Calculated properties

According to r²SCAN+rVV10, a substrate-free HfO2 film 6 cation layers thick, cut parallel to the (001) plane of the tetragonal P42/nmc crystal (indexed on a 3.6 × 3.6 × 5.2 Å cell, with 2 × (O added as a peroxide) on each face per 25 Å² cell) (remark: not checked against measurements; it may have no barrier to the lower form; only metastable; the k-mesh can miss a band edge) has an electron affinity (EA) from the bulk conduction band minimum, higher-vacuum-level face of 4.24 eV and an electron affinity from the bulk CBM at the surface with the lower vacuum level of 2.70 eV.